{"formula": "the gas-phase dissociation LaCl2(OiPr) → LaCl2 + OiPr", "xc": "B2GP-PLYP-D3(BJ)//ωB97X-D3(BJ)", "remark": "not checked against measurements", "bond dissociation energy at 0 K [eV]": 5.05}